DFT results

HSE06 run on monoclinic HfO2, S on the O site paired with a vacant O site, charge -1, spin 1/2, on the O site with 3 Hf at a mean 2.08 Å and the O site with 3 Hf at a mean 2.08 Å, about C1 symmetry, nucleus: Hf with 6 O at 2.03 to 2.30 Å and 1 S at 3.32 Å, 3.87 Å from the atom with the most spin (remark: hardly checked against measurements for such a metal; this charge is never the stable one; the orbital term is left out, and may be large; the isotropic part lacks core polarization) finished: isotropic ¹⁷⁷Hf hyperfine coupling a = -28.5 MHz, axial ¹⁷⁷Hf hyperfine coupling b (A∥ = a + 2b) = -1.12 MHz